Simulation summary

| crystal | space group | system | theory | remark | result |
|---|---|---|---|---|---|
| Zn8Ag2AuCu3 | Pm, monoclinic | - | r2SCAN | - | mean atomic volume 15 Å^3/atom |
| Ni2Fe3(100) slab | Pmna, orthorhombic | 6.0 Å thick | LDA | doubtful: it includes the strain energy of another functional's geometry | E_surf 2.8 J m⁻² |